Formula, Symmetry, System, Functional, Remark, "Electron capture barrier E_b (classical, CCD, initial charge state q = -1) [eV]", Marcus activation energy for electron capture by the defect in charge state -1 [eV], Hole capture barrier from Marcus theory (initial charge state -2) [eV]
InGaZnO₄ (IGZO), P2/m, "V_Zn–Al_Ga pair, no cation disorder, net spin moment per supercell 1 μB in charge state -1 and 0 μB in charge state -2", HISS, "one charge is never the lowest (negative U); the carrier changes its orbital on the way; such barriers missed their lab check, and real ones can be far lower", 0.10, 0.15, 0.01